We ran r²SCAN on B substituting for Si in Zn2SiO5 in Imm2 (1 in 4) and found that its substitution energy E_sub is 3.43 eV. When a Zn2PdHf(110) slab in F-43m, No. 216 (8.9 Å film) is calculated with MS-PBEl, the calculated electronic band gap is 0.00 eV. When W4SrO12 in Im-3m, No. 229 is calculated with OFR2, the N(E) within ~0.4 eV of E_F is 0.141 states/eV per atom. We ran HSE on an As atom occupying a P lattice site (AsP) (6-fold site) in Co5LaP3 in Cmcm, No. 63 (1 in 12) and found that its N(E) within ~0.4 eV of E_F is 0.372 states/eV per atom. We ran r²SCAN on an Al atom occupying a Zn lattice site (AlZn) (site 2 of 2) in ZnCdMgSe3 in P3m1, No. 156 (1 in 6) (remark: doubtful: the moment doesn't fit the electron count, so bands are partly filled on this k-mesh) and found that its calculated width of the largest electronic gap close to E_F is 1.365 eV and its calculated energy of the lowest unoccupied state relative to the highest occupied state is 0.000 eV. We ran r²SCAN on Sr4MgZnSb4 in Cm and found that its formation energy per atom is -1.06 eV per atom. When AgPtNb6 in Pm-3, No. 200 is calculated with HISS, the N(E) within ~0.4 eV of E_F is 0.796 states/eV per atom. When a neutral missing Cd atom (VCd) in SnCdSiO5 in C2/c, No. 15 (48-atom cell) is calculated with DD-RSH-CAM (remark: doubtful), the calculated width of the largest electronic gap close to E_F is 3.699 eV.